Calculated properties

When gas-phase dissociative attachment (e + IrCl₃(NH₂) → NH₂ + IrCl₃⁻) is calculated with PBE0-D3(BJ)//ωB97X-D3(BJ) (remark: not checked against measurements; a ground state's spin is unsure), the thermochemical threshold E_th(0 K) is -0.68 eV.

We ran TASK on a C vacancy near the interface of SiO2 on 4H-SiC(11-20) (2.2 Å into the 4H-SiC from interface 2, at a site bonded to 4 Si) (remark: one site in one model; shallow levels aren't counted; the defect moves or rebonds away from this site) and found that its q(E_F = E_VBM), 4H-SiC is 1 e and its stable charge state at the CBM of 4H-SiC is 0.00 e.

When an In atom (with a share of the trapped electrons; neighbours O at 2.15, 2.22 and 2.33 Å; nearest metal Zn at 3.01 Å; 2.03 Å from the defect) at an O vacancy holding one H (charge -1; as H on metal; the missing O was bonded to 2 In and 1 Ga; nearest metals Zn at 1.7 Å, In at 2.0 Å, In at 2.5 Å, Zn at 3.0 Å and Ga at 3.5 Å) in melt-quenched amorphous InGaZnO₄ (quench rate 270 K/ps) is calculated with LAK on r2SCAN geometries (remark: such values missed their lab check, which had only other elements; a learned potential made the glass; it may ionize in a larger cell; metals trap two of the electrons, and in HSE06 such forms are almost never as stable as charge +1), the ¹¹⁵In nuclear quadrupole coupling constant (C_Q) is 237 MHz and the η (EFG) is 0.72.

We ran r²SCAN on an O atom (bonded to 2 In and 1 Ga; 3.81 Å from the defect) at interstitial H (charge +1; as a hydroxyl; nearest metals Ga at 2.4 Å, Ga at 2.7 Å, In at 2.8 Å, Ga at 3.1 Å and Ga at 3.4 Å) in amorphous In-Ga-Zn-O (In:Ga:Zn = 3:2:1) (remark: such values missed their lab check; a learned potential made the glass) and found that its ¹⁷O quadrupole coupling constant (C_Q) is 5.34 MHz and its η (EFG) is 0.48.